Simulation summary

formula; space group; case; functional; remark; result
Ti5AlGeSi8 (001) surface; Amm2; -; RPBE; -; adsorption energy of atomic nitrogen at the GGA-RPBE level -0.71 eV
WRu3; P-6m2; (0001) surface, slab: large; RPBE; -; "adsorption energy of atomic nitrogen at the GGA-RPBE level -1.07 eV; adsorption energy of atomic oxygen at the GGA-RPBE level -0.41 eV; ΔE_N* − ΔE_O* (RPBE) -0.66 eV"
Mn3N (11-21) surface; P6322; -; RPBE; -; adsorption energy of atomic nitrogen at the GGA-RPBE level -1.41 eV
Sr2Ir5Ga2; R-3m; -; RPBE; −0.86 eV and −0.61 eV on other faces; adsorption energy of atomic nitrogen at the GGA-RPBE level -1.24 eV
FeBe2; P3m1; (0001) surface; RPBE; -; adsorption energy of atomic nitrogen at the GGA-RPBE level -0.69 eV
ZrNi4In; F-43m; (111) surface; RPBE; -; "adsorption energy of atomic nitrogen at the GGA-RPBE level -0.39 eV; adsorption energy of atomic oxygen at the GGA-RPBE level -0.36 eV; ΔE_N* − ΔE_O* (RPBE) -0.03 eV"
UZr3C4 (100) surface; I4/mmm; -; RPBE; -; adsorption energy of atomic nitrogen at the GGA-RPBE level -0.48 eV
LiGa4Al12As16 (110) surface; I-43m; -; RPBE; -; adsorption energy of atomic nitrogen at the GGA-RPBE level -0.17 eV
La2PbBi (001) surface; Pmmn; -; RPBE; -; adsorption energy of atomic nitrogen at the GGA-RPBE level -0.90 eV
Sc3TaN4; Cmmm; (201) surface; RPBE; -; adsorption energy of atomic nitrogen at the GGA-RPBE level 0.99 eV
BaCaZn (001) surface; P4/nmm; -; RPBE; -; adsorption energy of atomic nitrogen at the GGA-RPBE level -0.42 eV
RuNb38O39 (001) surface; Pmmm; -; RPBE; -; adsorption energy of atomic nitrogen at the GGA-RPBE level -0.97 eV
Sc2CO; P-6m2; -; RPBE; −0.55 eV on another face; adsorption energy of atomic nitrogen at the GGA-RPBE level -0.81 eV
UHf3C4 (001) surface; C2/m; -; RPBE; -; adsorption energy of atomic nitrogen at the GGA-RPBE level -0.89 eV
Sm3Ru2In; Cmcm; (010) surface; RPBE; -; adsorption energy of atomic nitrogen at the GGA-RPBE level -0.66 eV
La5CTe4 (001) surface; I4/m; -; RPBE; -; adsorption energy of atomic nitrogen at the GGA-RPBE level -1.87 eV
CaGdTl2 (110) surface; Fm-3m; -; RPBE; relaxed again to a volume 8% larger than its try's; adsorption energy of atomic nitrogen at the GGA-RPBE level -0.49 eV
ScZr5Ru8Bi2; P4/mmm; -; RPBE; -; adsorption energy of atomic nitrogen at the GGA-RPBE level -1.18 eV
Ba4GeO3 (103) surface; P21/m; -; RPBE; -; adsorption energy of atomic nitrogen at the GGA-RPBE level -0.34 eV
LaRu2ZnP; P4/nmm; -; RPBE; −0.67 eV on another face; adsorption energy of atomic nitrogen at the GGA-RPBE level -0.16 eV
LiPr2Ni2; P4/mbm; -; RPBE; -; adsorption energy of atomic nitrogen at the GGA-RPBE level -0.83 eV
La2Ru5Ga2; R-3m; (0001) surface; RPBE; -; adsorption energy of atomic nitrogen at the GGA-RPBE level -1.52 eV
La4GeN3 (103) surface; P21/m; -; RPBE; -; adsorption energy of atomic nitrogen at the GGA-RPBE level -0.73 eV
YNiRh2B; P4/mmm; -; RPBE; −0.35 eV on another face; adsorption energy of atomic nitrogen at the GGA-RPBE level -0.95 eV